First-principles data

* Ti3Nb2Co2 (space group C2/m): DFT (r2SCAN) volume 15.4 Å³ per atom
* MgPt2O6 (space group P-31m): DFT (r2SCAN) nearest neighbours (Pt–O) 1.98 Å, nearest neighbours (Mg–O) 2.11 Å
* MgIr4B3 (space group Pmmm, No. 47): DFT (r2SCAN) shear modulus 116 GPa, Young's modulus 301 GPa, Poisson ratio 0.30, density 14.5 g/cm³, hydrostatic bulk modulus 247 GPa, universal anisotropy index 0.71
* Ca8Ag2Bi (space group C2/m, No. 12): DFT (r2SCAN) mean Bader basin volume (Ca) 21.9 Å³, mean Bader basin volume (Ag) 62.9 Å³, mean Bader basin volume (Bi) 70.5 Å³
* Na3Pu4O12 (space group P-1, No. 2): DFT (r2SCAN) energy above hull 100 meV/atom, cohesive energy 5.35 eV/atom, density 7.32 g/cm³, formation energy with spin-orbit coupling -2.777 eV/atom
* Rb6O (space group P63/m, No. 176): DFT (r2SCAN) log moment slope with log volume -0.18, hydrostatic bulk modulus 3.2 GPa
* La3RhAg (space group Pnma, No. 62): DFT (r2SCAN) formation energy -0.47 eV per atom
* Sc4Pt3Cu (space group R-3m, No. 166): DFT (r2SCAN) reflectance (450 nm) 21 %, reflectance (550 nm) 44 %, reflectance (633 nm) 59 %, reflectance (650 nm) 62 %